Calculated properties

an isolated pair of neutral Ta and Hg atoms, lowest electronic state found, relative to the separate atoms by scalar-relativistic r²SCAN (remark: not checked against measurements; lacks spin-orbit coupling, which matters here) → interaction energy (2 Å apart) 4.296 eV, interaction energy (2.2 Å apart) 1.457 eV, interaction energy (2.4 Å apart) 0.245 eV, interaction energy (2.6 Å apart) -0.197 eV, interaction energy (2.8 Å apart) -0.358 eV
isolated Tc⁰–Re⁰ atom pair, lowest electronic state found, relative to the separated-atom limit by scalar-relativistic PBE0 (remark: not checked against measurements) → interaction energy (0.8 Å apart) 640.3 eV, interaction energy (0.9 Å apart) 375.3 eV, interaction energy (1 Å apart) 222.0 eV
an isolated pair of neutral Lu and Hg atoms, lowest electronic state found, relative to the separate atoms by scalar-relativistic ωB97M-V (remark: not checked against measurements) → interaction energy (1.6 Å apart) 25.31 eV, interaction energy (1.8 Å apart) 11.81 eV, interaction energy (2 Å apart) 5.430 eV, interaction energy (2.2 Å apart) 2.313 eV, interaction energy (2.4 Å apart) 0.799 eV, interaction energy (2.6 Å apart) 0.105 eV